First-principles data

With MACE-MPA-0+D3(BJ) (machine-learned potential), we obtain for Zr2TaNb5O12 [P1] a formation energy of -2.67 eV/atom. Calculations on CuRu<sub>4</sub>Nb<sub>3</sub> [I4/mmm, no. 139] with r2SCAN meta-GGA yield a formation energy of -0.28 eV/atom. With LAK, we obtain for HfRu2Sb2 [I4/mmm] (remark: doubtful: it includes the strain energy of another functional's geometry) a formation energy of 0.10 eV/atom. Calculations on NiIrMnTa [Pmmm, no. 47] with r²SCAN-L (remark: doubtful: it includes the strain energy of another functional's geometry) yield a formation energy of -0.40 eV/atom. Calculations on Sc<sub>2</sub>LaCs<sub>3</sub>S<sub>6</sub> [Cm, no. 8] with GAM (remark: doubtful: it includes the strain energy of another functional's geometry) yield a formation energy of -1.42 eV/atom. Calculations on Ag<sub>2</sub>FePd<sub>3</sub> [P4/mmm, no. 123] with BLYP yield a formation energy of -0.08 eV/atom. With DFT (PBEsol), we obtain for NaKTeBr<sub>2</sub>Cl<sub>4</sub> [C2, no. 5] a formation energy of -1.20 eV/atom. Calculations on gallium tantalate [Pnc2, no. 30] with LAK (remark: doubtful: it includes the strain energy of another functional's geometry) yield a formation energy of -2.78 eV/atom.